Task: estimate the PBEsol result for the (010) surface of Sn2Si2Ge3C (Cm, monoclinic) (7.8 Å thin film).
Answer: density of states within about 0.2 eV of the Fermi level 0.336 states/eV per atom

Task: estimate the r2SCAN result for MnP-type NiSi (Pnma) (remark: doubtful: it includes the strain energy of another functional's geometry).
Answer: energy of formation -0.5 eV/atom
As measured, it has a formation enthalpy of -20.6 kcal/mol (298 K).

Q: What does PBEsol give for the (001) surface of PdSi (P213, cubic) (7.3 Å thin film)?
A: The density of states within about 0.2 eV of the Fermi level is 0.338 states/eV per atom.

Task: estimate the PET-OMat-S (machine-learned potential) result for the (001) surface of TiNiSi2 (Pmmn, orthorhombic) (14.5 Å thin film).
Answer: surface energy 1.0 J/m2

Q: What does PBEsol give for Ti3Al5 (Pmmm, orthorhombic)?
A: The density of states within about 0.4 eV of the Fermi level is 0.596 states/eV per atom.

Q: What does PBEsol give for Ag2NiSn (P4/nmm, tetragonal)?
A: The computed band gap is 0.0 eV.

Task: estimate the RPBE result for the (001) surface of Li2PtF6 (P42/mnm, tetragonal) (18.3 Å thin film).
Answer: computed band gap 2.5 eV

Task: estimate the HSEsol result for an ultrathin sheet of HfZrSeO5 (remark: doubtful).
Answer: ionization energy 5.5 eV

Q: What does LDA give for Fe3Ni5 (P2/m)?
A: The net moment is 1.2 μB/atom.

Task: estimate the PET-OMAD-S (machine-learned potential) result for AgTlI2 (I4/mcm).
Answer: energy of formation -0.5 eV/atom

Task: estimate the LAK result for Co4HfZrSi2Ge2 (Amm2, orthorhombic).
Answer: density of states within about 0.4 eV of the Fermi level 0.467 states/eV per atom

Q: What does PBE give for the (0001) surface of hexagonal close-packed Ti (16.2 Å thin film)?
A: The work function is 4.4 eV.
In experiments on it, the work function is 4.45 eV (hcp, (0001) face).

Q: What does PBE give for the (001) surface of Li4NF (I41/a, tetragonal) (7.4 Å thin film)?
A: The ionization energy is 2.4 eV.

Q: What does RPBE give for N substituting for O (site 2 of 2) in GeSiO4 (C2221) (1 in 16) (remark: doubtful: it includes the strain energy of another functional's geometry)?
A: The substitution energy is 4.8 eV.

Q: What does r2SCAN give for AlIn3P2As2 (Fmm2) (remark: doubtful: it includes the strain energy of another functional's geometry)?
A: The energy of formation is -0.5 eV/atom.

Task: estimate the PBE result for Ta2WSi6 (C222, orthorhombic).
Answer: density of states within about 0.2 eV of the Fermi level 0.290 states/eV per atom, shear modulus (Hill average) 147.2 GPa and Young's modulus (Hill average) 352.8 GPa

Task: estimate the PBE result for a neutral niobium antisite on the tantalum site (Nb_{Ta}) in TaNb3C4 (Pm-3m, cubic) (simulation box of 32 atoms) (remark: doubtful: the k-mesh, or the interpolation on it, may be too coarse).
Answer: density of states within about 0.4 eV of the Fermi level 0.351 states/eV per atom

Task: estimate the r2SCAN result for the (001) surface of CdCl2 (Pnnm, orthorhombic) (9.7 Å thin film).
Answer: electron affinity 4.6 eV

Task: estimate the PBE result for tantalum incorporated on the titanium sublattice (Ta_{Ti}) in TiSnS2Se2 (P3m1, trigonal) (1/4 substitution) (remark: doubtful: it includes the strain energy of another functional's geometry).
Answer: substitution energy 0.8 eV

Task: estimate the PBE result for the (010) surface of Ge4SSeTe2 (Cm) (4.0 Å film).
Answer: electron affinity 3.9 eV

Task: estimate the LDA result for the (010) surface of NbWMo (Fmm2) (6.7 Å film).
Answer: mean distance to the nearest neighbour 2.696 Å, distance between the film's outermost nuclei 4.590 Å and shortest distance between two atoms 2.665 Å

Q: What does PBEsol give for the (110) surface of zinc-blende GaN (F-43m) (6.4 Å film) (remark: doubtful: it includes the strain energy of another functional's geometry)?
A: The surface energy is 1.9 J/m2.

Q: What does PET-OMat-S (machine-learned potential) give for AgCu2Al3 (C2, monoclinic)?
A: The bulk modulus is 100 GPa.

Q: What does r²SCAN+rVV10 give for Ca2Ti2O5S (Amm2, orthorhombic)?
A: The hole mass (harmonic mean over directions) is 0.990 m_e.